Simulation summary

Within DFT-r2SCAN, an O atom (bonded to 2 Ga and 1 Zn at 1.86 to 2.00 Å) in amorphous InGaZnO4 of low density (5.24 g/cm³) (defect-free, quenched sample 2) (remark: such values missed their lab check; a learned potential made the glass) is found to have a nuclear quadrupole coupling constant C_Q of ¹⁷O of -2.21 MHz and an electric-field-gradient (EFG) asymmetry η of 0.68.